Computed values

Within DFT-r2SCAN, Sc2RuInC [P4/mmm, no. 123] (remark: metallic, and in good metals electrons carry most of the heat) is found to have a bulk over shear modulus of 1.80, a longitudinal sound speed of 6.10 km/s, a transverse sound speed of 3.45 km/s, a mean sound speed of 3.83 km/s, a Debye temperature of 447 K and a minimum lattice thermal conductivity of 1.1 W/(m K).